Computed values

formula, space group, case, functional, result
EuScMn4P4, P2/m, "+2.4% uniaxial strain along [010], other dimensions held", SevenNet-0 (machine-learned potential), "energy relative to the unstrained cell 4.226 meV/atom; uniaxial stress, positive in tension 3.556 GPa"
InLiMn2O4, Pmm2, -, rSCAN, net magnetic moment 1.25 μB per atom
Ge2Pb3C3Sn2, P3m1, -, rev-vdW-DF2, density 7.668 g/cm³; mean distance to the nearest neighbour 2.392 Å; lattice constant a 3.669 Å; lattice constant c 19.32 Å; mean distance from the Pb site to its first shell of neighbours 2.292 Å
Co3AlC, Pm-3m, on the lattice of Co3SnC, DFT (PBEsol), density of states within about 0.2 eV of the Fermi level 0.628 states/eV per atom; largest spin moment on one atom 0.000 μB